PBEsol on HSE06 geometries run on wurtzite AlN [P63mc], B_Al–O_N complex, spin-1/2 center with charge 0, near-Cs symmetry finished: spin population summed over all Al atoms = 0.28 electrons, spin population summed over all B atoms = 0.44 electrons, spin population summed over all N atoms = 0.28 electrons, spin population summed over all O atoms = 0.00 electrons